First-principles data

InGa<sub>4</sub>PAs<sub>4</sub> (R3m), (11-20) slab, film 6.0 angstroms in thickness / DFT (PBEsol) / surface energy γ: 0.68 J/m²
La<sub>4</sub>RuCu<sub>3</sub> (Pmm2) / SG4 / calculated electronic band gap: 0.00 eV
MgCo<sub>4</sub>Sn<sub>6</sub> (I-42m) / DFT-LDA / average DOS within approximately ±0.4 eV of the Fermi level: 0.456 states/eV per atom
Li2Ba2ZrS5 (C2/m) / DFT (PBEsol) / mean atomic volume: 22.5 Å3/atom
InGeBr<sub>3</sub> (R-3) / DFT (PBEsol) / m<sub>h</sub>* (harmonic average over directions): 0.429 m₀ / single-crystal elastic constant C11: 18.06 GPa / single-crystal elastic constant C12: 16.62 GPa / single-crystal elastic constant C13: 17.06 GPa / single-crystal elastic constant C33: 30.25 GPa
Cu3Sn (P63/mmc), (0001) surface, 6.4 Å film / DFT-LDA / work function Φ: 4.92 eV
Cd<sub>4</sub>Zn<sub>2</sub>S<sub>3</sub>Te<sub>3</sub> (P1), neutral cadmium vacancy (V<sub>Cd</sub>) (site 2 of 4), 24-atom cell, μ<sub>i</sub> = μ<sub>i</sub>(pure element) / HSE06 hybrid DFT (remark: doubtful: it includes the strain energy of another functional's geometry) / formation energy E<sub>f</sub>: 3.17 eV
Ca<sub>3</sub>Ta<sub>3</sub>WN<sub>8</sub> (R-3m), substitutional carbon impurity at the nitrogen site (C<sub>N</sub>) (6-fold site), sublattice concentration 1/16 / DFT (PBEsol) / average DOS within approximately ±0.4 eV of the Fermi level: 0.339 states/eV per atom
Ba<sub>2</sub>MgBi<sub>2</sub> (Cmc2<sub>1</sub>), (110) slab, film 14.4 angstroms in thickness / MACE-MPA-0+D3(BJ) (machine-learned potential) / surface energy γ: 0.76 J/m²
Sr2RhCuO6, (100) film, about 10 Å thick, with C for the outermost O / HSE06 hybrid DFT (remark: doubtful: the k-points may have missed a band edge, or a crossing of bands) / conduction band minimum below the vacuum level: 4.59 eV
Ba<sub>2</sub>AuO<sub>2</sub>Cl (R-3m), substitutional bromine impurity at the chlorine site (Br<sub>Cl</sub>), sublattice concentration 1/7 / BEEF-vdW (remark: doubtful: it includes the strain energy of another functional's geometry) / substitution energy E<sub>sub</sub>: 0.42 eV
ScZn<sub>2</sub>Ga<sub>2</sub> (I4/mmm), substitutional silicon impurity at the gallium site (Si<sub>Ga</sub>), sublattice concentration 1/10 / DFT (PBEsol) / average DOS within approximately ±0.4 eV of the Fermi level: 0.262 states/eV per atom